Computed values

formula & symmetry & method & mean density of states in a window of roughly ±0.2 eV centred on E$_{F}$ [states/eV per atom] \\
\hline
Te$_{2}$Se & Cmcm, No. 63 & HLE17 & 0.693 \\
Mg4RhPd2Au & R-3m & vdW-DF-cx & 0.422 \\